DFT results

* TaWC₂ in No. 123: LDA (remark: doubtful: it includes the strain energy of another functional's geometry) mixing enthalpy with respect to Fm3̄m TaC and Fm3̄m WC -3.618 meV per atom
* Ta3WC4 in Pm-3m: r2SCAN (remark: doubtful: the cell and its end members may not have kept one structure) mixing enthalpy with respect to Fm3̄m TaC and Fm3̄m WC 8.679 meV per atom